First-principles data

Task: estimate the r²SCAN+rVV10 result for ordered KSbSe0.5S1.5 (P1, No. 1).
Answer: calculated energy gap 1.57 eV

Q: What does r2SCAN give for ScPt6Ga (P4/mmm)?
A: The calculated energy gap is 0.00 eV.